Crystal & Space group & System & Method & Remark & Result \\
\hline
Au5 Ca4 In1(1 1 0) slab & P4/mmm, #123 & 10.1 Å thick film & r2SCAN+SOC & doubtful & density of states within about 0.2 eV of the Fermi level 0.642 states/eV per atom \\
Ru2Al3 & I4/mmm & Ag substituting for Ru, 1 in 10 & r2SCAN+rVV10 & - & density of states within about 0.4 eV of the Fermi level 0.226 states/eV per atom \\
YRhAl4Ge2 & R-3m & (11-20) surface, 8.2 Å film & PBEsol & - & density of states within about 0.2 eV of the Fermi level 0.376 states/eV per atom \\
PdSn & Pnma & (110) surface, 6.6 Å film & r2SCAN & - & mean distance to the nearest neighbour 2.636 Å; distance between the film's outermost nuclei 5.932 Å; shortest distance between two atoms 2.590 Å \\
Mg1 Se4 Te2 Zn5(101̄0) slab & P31m, #157 & 18.5 Å thick film & HISS & - & computed band gap 2.98 eV \\
Al2 Co3 Mo1(1 1 0) slab & P4/mmm, #123 & 7.7 Å thick film & HSE06 & - & density of states within about 0.2 eV of the Fermi level 0.379 states/eV per atom \\
In3 Ru2 Sc3 & P6̄2m, #189 & Cd_In, substituted fraction x = 1/9 & mTASK & - & density of states within about 0.4 eV of the Fermi level 0.568 states/eV per atom \\
Sn8Ge3Si5 & Pm & Bi substituting for Sn (site 7 of 8), 1 in 16 & HSE06 & doubtful: it includes the strain energy of another functional's geometry & substitution energy 0.78 eV \\